Calculated properties

At the B2GP-PLYP-D3(BJ)//ωB97X-D3(BJ) level, the gas-phase reaction e + GeHCl2 → GeHCl + Cl⁺ + 2e (remark: not checked against measurements) shows a 0 K thermochemical threshold energy of 15.46 eV.

According to CCSD(T)//ωB97X-D3(BJ), the ionizing electron collision that splits a free BaO molecule to give O + Ba⁺ + 2e (remark: not checked against measurements) has a 0 K thermochemical threshold energy of 10.74 eV.